r2SCAN+rVV10 predicts that the reaction AlCH3(g) + H* → AlH(CH3)* (insertion in a surface bond) at a surface N atom on H-covered AlN(000-1) (3/4 of top-layer atoms capped by H, 1.00 nm² supercell) has a TS bond length of the new Al-N bond of 3.14 Å, a TS bond length of the new Al-H bond of 1.90 Å, a saddle-point distance R(N···H) of the bond broken in the reaction of 1.50 Å and a lower bound on the magnitude of the unstable-mode frequency at the transition state of 1249 1/cm.